DFT results

1. Co<sub>2</sub>PdTi<sub>2</sub> (101) surface [No. 127], film thickness 7.9 Å: r2SCAN surface energy 2.3 J/m²
2. Ag<sub>2</sub>Ca<sub>3</sub>Ge<sub>4</sub> (010) surface [No. 12], film thickness 6.5 Å: r2SCAN surface energy 0.9 J/m²
3. Pb<sub>4</sub>SSe<sub>4</sub>Sn (010) surface [No. 12], film thickness 4.3 Å: PBEsol surface energy 0.3 J/m²
4. Ge<sub>2</sub>NiPr (001) surface [No. 63], film thickness 4.2 Å: PBEsol surface energy 1.3 J/m²
5. In<sub>2</sub>Pd<sub>2</sub>Zn (100) surface [No. 127], film thickness 6.9 Å: PET-OMAD-S (machine-learned potential) surface energy 1.4 J/m²
6. Al4Si [I4/m], (001) surface, 14.1 Å film: HSE06 (remark: doubtful: it includes the strain energy of another functional's geometry) surface energy 0.9 J/m²
7. HfZrSn [P-62m], (10-10) surface, 6.7 Å film: TM (remark: doubtful: it includes the strain energy of another functional's geometry) surface energy 2.2 J/m²
8. CoCu<sub>3</sub>Pt<sub>3</sub> (11-20) surface [No. 160], film thickness 5.3 Å: EAM (force field) surface energy 2.1 J/m²
9. GaAlN2 [Pca21], (100) surface, 8.2 Å film: MACE-MPA-0 (machine-learned potential) surface energy 1.7 J/m²
10. HfIr<sub>2</sub>Zn (110) surface [No. 225], film thickness 4.4 Å: r2SCAN surface energy 2.1 J/m²
11. CsTe<sub>2</sub>Ti (001) surface [No. 15], film thickness 5.9 Å: r²SCAN+D3(BJ) (remark: doubtful: it includes the strain energy of another functional's geometry) surface energy 0.6 J/m²
12. Ir<sub>2</sub>NiO<sub>6</sub> (001) surface [No. 136], film thickness 18.5 Å: HSE12s (remark: doubtful: it includes the strain energy of another functional's geometry) surface energy 1.5 J/m²
13. AgCu<sub>2</sub>Mg (100) surface [No. 139], film thickness 3.8 Å: r²SCAN+SOC surface energy 1.1 J/m²
14. GaMgPd<sub>2</sub>Sr (100) surface [No. 119], film thickness 6.3 Å: LDA (remark: doubtful: it includes the strain energy of another functional's geometry) surface energy 1.1 J/m²
15. CoMn<sub>3</sub> (0001) surface [No. 194], film thickness 5.8 Å: PBEsol (remark: doubtful) surface energy 3.3 J/m²
16. Ti5GeSb2 [I4/mcm], (101) surface, 4.6 Å film: r²SCAN+D3(BJ)-ATM (remark: doubtful: it includes the strain energy of another functional's geometry) surface energy 1.6 J/m²